Computed values

Formula	Symmetry	Case	Method	Result
ferroelectric lithium tantalate	R3c	H_O	DD-RSH-CAM	nearest-neighbour H–Ta distance, charge state +1 2.04 Å; H off-site displacement, q = +1 0.07 Å; nearest-neighbour H–Ta distance, charge state 0 1.97 Å; H off-site displacement, q = 0 0.05 Å
B-tantalum(V) oxide	C2/c	H_O, on the 8f site with 2 Ta neighbours at a mean 1.92 Å	r2SCAN	nearest-neighbour H–Ta distance, charge state 0 1.89 Å; H off-site displacement, q = 0 0.07 Å